Simulation summary

* reaction Ru(acac)* + O* → Ru(CH3C(O)CHC(CH2)O)* + OH* on Ru(10-15), acac: acetylacetonate: rev-vdW-DF2 C-H bond length in the transition state (breaking bond) 1.37 Å, forming H-O bond distance at the TS 1.35 Å, modulus of the imaginary harmonic frequency of the transition structure on a rigid slab 1482 1/cm, net QTAIM charge on the adsorbate in the transition state -1.47 e, zero-point energy correction to the forward activation energy -0.16 eV
* step *Ir(acac)3 → *Ir(CH$_{3}$C(O)CC(CH$_{3}$)O)(acac)2 + *H on the (211) facet of iridium, acac: acetylacetonate: rev-vdW-DF2 C-H bond length in the transition state (breaking bond) 1.43 Å, modulus of the imaginary harmonic frequency of the transition structure on a rigid slab 688 1/cm, net QTAIM charge on the adsorbate in the transition state -0.49 e, zero-point energy correction to the forward activation energy -0.20 eV
* the reaction Mo((CH3)3CN)2* → Mo(CH3C(CH2)(CH3)N)((CH3)3CN)* + H* on Mo(111): rev-vdW-DF2 C-H bond length in the transition state (breaking bond) 1.61 Å, modulus of the imaginary harmonic frequency of the transition structure on a rigid slab 1140 1/cm, net QTAIM charge on the adsorbate in the transition state -1.63 e, zero-point energy correction to the forward activation energy -0.20 eV